According to HSE06 hybrid DFT, Bi substituting for Sn in CaSn2S3 (I4/mmm) (1 in 10) has a calculated widest gap near the Fermi level of 0.498 eV and a calculated gap between filled and empty levels of 0.000 eV.

According to DFT (PBEsol), the (100) surface plane of Zr4CoNi (I422, #97) (9.5 Å thick film) has a density of states within about 0.2 eV of the Fermi level of 1.273 states/eV per atom.

According to r2SCAN+D3(BJ), a substitutional nitrogen impurity at the oxygen site (NO) in cadmium monoxide (I4/mcm, #140) (1 out of 16) has a calculated gap between filled and empty levels of 0.000 eV.

According to DFT (PBEsol), Sc4FeAl3 (P4/mmm, #123) has a lowest optical phonon at the zone centre (negative if imaginary) of 99.57 cm⁻¹.

According to TM, the (111) surface of PdIn2 (Fm-3m) (11.0 Å film) (remark: doubtful) has a density of states within about 0.2 eV of the Fermi level of 0.602 states/eV per atom.

According to r2SCAN meta-GGA, a (100) slab of BaPdInSn2 (thickness: approx. 10 Å, indexing: ordered cell, substitution: Ga for outermost In) has a work function of 3.60 eV.

According to PET-OMat-S (machine-learned potential), Fe6Co2PtNi (P4mm, #99) has an energy of formation of -0.05 eV/atom.

At the r2SCAN meta-GGA level, a substitutional tin impurity at the aluminum site (SnAl) (next to 8 Al and 4 Rh) in Rh2Al5 (P63/mmc, #194) (1 out of 20) shows a density of states within about 0.4 eV of the Fermi level of 0.209 states/eV per atom.